Calculated properties

At the PBE0-D3(BJ)//ωB97X-D3(BJ) level, the Br-loss channel forming SnCl₃⁻ in DEA to gaseous SnCl₃Br (remark: not checked against measurements) shows a thermochemical threshold energy at 0 K of -1.01 eV. At the rev-vdW-DF2//r2SCAN+rVV10 level, the reaction Hf(NMe2)4 → C8H23HfN4* + H* (by C-H scission; Hf(NMe2)4 = tetrakis(dimethylamido)hafnium) at a full inhibitor layer of ethanol (bound by EtOH → C2H5O* + ½ H2; 4.7 per nm²), less one molecule per cell, on bare Cu(111) (1.48 nm² cell) (remark: not checked against measurements; from a constrained structure, not a true saddle; the inhibitors move aside, over an unknown barrier) shows a transition-state energy (relative to the separated reactants) of 0.56 eV and an activation barrier (from the adsorbed state) of 1.14 eV.